Computed values

Formula, Symmetry, System, Method, Remark, Result
Pr4Ga2O9, P21/c, "Pr vacancy, site 4e at 0.17 0.62 0.57", hybrid DFT (HSE06), further charges may be stable; 4f levels left out, transition level ε(2+/+) measured from the VBM 1.21 eV; transition level ε(2+/+) measured down from the CBM 3.94 eV; transition level ε(+/0) measured from the VBM 1.50 eV; donor ionization energy (+/0) 3.66 eV; transition level ε(0/3-) measured from the VBM 1.82 eV; transition level ε(0/3-) measured down from the CBM 3.33 eV
Hf3O3N2, "Cm, No. 8", "V_N defect, on the 2a site, fractional coordinates 0.82, 0, 0.06", r2SCAN with HSE06 band edges, further charges may be stable, acceptor ionization energy (0/-) 4.16 eV; transition level ε(0/-) measured down from the CBM 0.38 eV
sinoite (disilicon dinitride oxide), -, Ni_Si defect, hybrid DFT (HSE06), further charges may be stable, transition level ε(+/0) measured from the VBM 0.46 eV; donor ionization energy (+/0) 6.13 eV; acceptor ionization energy (0/-) 1.10 eV; transition level ε(0/-) measured down from the CBM 5.48 eV; transition level ε(-/2-) measured from the VBM 3.34 eV; transition level ε(-/2-) measured down from the CBM 3.25 eV
ordered Ga0.75Al0.25N, "Pm, No. 6", N_Al defect, hybrid DFT (HSE06), -, transition level ε(2+/+) measured from the VBM 0.75 eV; transition level ε(2+/+) measured down from the CBM 2.96 eV; transition level ε(+/0) measured from the VBM 1.91 eV; donor ionization energy (+/0) 1.81 eV; acceptor ionization energy (0/-) 2.22 eV; transition level ε(0/-) measured down from the CBM 1.50 eV